When VPd5Au2 (I4/mmm, tetragonal) is calculated with LDA, the density of states within about 0.4 eV of the Fermi energy is 0.899 states/eV per atom.
When a neutral Zn monovacancy (next to 14 Zn) in HfAgZn14 (Amm2, orthorhombic) (calculated in a cell of 32 atoms) is calculated with v2-sregTM, the density of states within about 0.4 eV of the Fermi energy is 0.303 states/eV per atom.
We ran PBEsol on Se incorporated on the S sublattice (next to 2 Nb and 1 W) in a sheet of NbWS2Te2 (1/12 substitution) (remark: doubtful: the cells may differ in a second way, such as a distortion that only some of them made, so their differences needn't come from the stated change) and found that its substitutional energy is 0.5 eV.
When a (110)-oriented RhNiCuZn surface (F-43m, cubic) (slab thickness = 4.1 Å) is calculated with PBEsol+SOC (remark: doubtful: it includes the strain energy of another functional's geometry), the surface energy γ is 1.8 J m⁻².
We ran HISS on a (311)-oriented L12 Ni3In surface (slab thickness = 4.4 Å) (remark: doubtful) and found that its E_vac − E_F is 4.3 eV.
We ran HSE06 on a (100)-oriented SrPd2Au4 surface (I4/mmm, tetragonal) (slab thickness = 3.5 Å) and found that its density of states within about 0.2 eV of the Fermi energy is 0.209 states/eV per atom.
When vanadium incorporated on the Si sublattice in davemaoite (CaSiO3) (Pm-3m, cubic) (1/8 substitution) is calculated with PBEsol, the cell spin magnetic moment is 0.999 μ_B and the largest local magnetic moment (spin contribution) is 0.918 μ_B.
We ran PBEsol+SOC on Ag incorporated on the Mg sublattice in wolframite-type MgWO4 (P2/c, monoclinic) (1/4 substitution) (remark: doubtful: the moment doesn't fit the electron count, so bands are partly filled on this k-mesh) and found that its cell spin magnetic moment is 0.787 μ_B, its largest local magnetic moment (spin contribution) is 0.342 μ_B and its largest absolute orbital contribution to an atom's magnetic moment is 0.089 μ_B.
When a (10-11)-oriented V6Fe7 surface (R-3m, rhombohedral) (slab thickness = 3.9 Å) is calculated with r2SCAN+rVV10 (remark: doubtful), the magnetic moment per atom is 1.2 μB per atom.
When Fe incorporated on the Cu sublattice in wurtz-stannite Cu2HgSiS4 (1/8 substitution) is calculated with r2SCANh, the calculated widest band gap in the vicinity of the Fermi level is 0.583 eV, the calculated highest occupied to lowest unoccupied eigenvalue gap is 0.407 eV, the cell spin magnetic moment is 3 μ_B and the largest local magnetic moment (spin contribution) is 2.776 μ_B.
When neutral antisite Al on the Cu sublattice in TaCuAl2 (P4/mmm, tetragonal) (32-atom supercell, referenced to the pure elements) is calculated with r²SCAN, the formation energy E_f is 0.1 eV.
We ran TM on Ru incorporated on the Al sublattice in Pt3Al (I4/mcm, tetragonal) (1/8 substitution) (remark: doubtful: it includes the strain energy of another functional's geometry) and found that its substitutional energy is 3.6 eV.
We ran HSE06 on a (010)-oriented La3Al3Si surface (Imm2, orthorhombic) (slab thickness = 11.0 Å) (remark: doubtful: it includes the strain energy of another functional's geometry) and found that its surface energy γ is 1.2 J m⁻².
When a sheet of 12H-CdI2 (P-3m1) (3 layers) is calculated with vdW-DF-cx, the calculated energy gap is 2.3 eV. When bulk CdI2 (phase not stated) is measured, the band gap is 3.5 eV.
When LaPt2B2C (I4/mmm, tetragonal) is calculated with HSE06, the density of states within about 0.2 eV of the Fermi energy is 0.292 states/eV per atom.
We ran MVS on Mg2Ga2AlVS6Se2 (Cm, monoclinic) and found that its magnetic moment per atom is 0.1 μB per atom.
When Y4PtIn3 (P4/mmm) is calculated with HSE06, the density of states within about 0.4 eV of the Fermi energy is 0.473 states/eV per atom.
We ran r2SCAN+D3(BJ) on As incorporated on the Se sublattice (next to 3 Mo) in WMoS2Se2 (P3m1, trigonal) (1/8 substitution) and found that its a is 3.245 Å, its cell length c is 12.49 Å, its average nearest-neighbor distance at the 3-coordinate dopant site is 2.527 Å and its relative change in volume per atom is -0.766 %.
We ran PET-OMat-S (machine-learned potential) on a (110)-oriented MgHfZn2 surface (Fm-3m, cubic) (slab thickness = 4.6 Å) and found that its surface energy γ is 1.0 J m⁻².
We ran MACE-MPA-0 (machine-learned potential) on Zr4Cu3 (I4/mmm) (remark: without LO-TO splitting) and found that its highest Γ-point phonon frequency is 175 1/cm.
We ran TM on a (11-20)-oriented MnNiSn surface (P63/mmc, hexagonal) (slab thickness = 8.6 Å) (remark: doubtful: it includes the strain energy of another functional's geometry) and found that its surface energy γ is 1.6 J m⁻².
When a (010)-oriented Mg2ZnO3 surface (Ama2, orthorhombic) (slab thickness = 7.9 Å) is calculated with r²SCAN, the surface energy γ is 0.9 J m⁻².
We ran PBEsol on a thin (10-10)-oriented layer of Pd2AuCuSn4 (about 11 Å thick, with lead in place of the outermost tin) and found that its mean NN distance is 2.667 Å, its vertical height h between the lowest and highest atoms is 9.680 Å and its minimum distance d_min from a substitution site to any atom in the rest of the slab is 2.727 Å.
When a 2D sheet of W2S3Te (P2/m, monoclinic) (3L) is calculated with rev-vdW-DF2, the m_h* (harmonic average over directions) is 0.680 m0.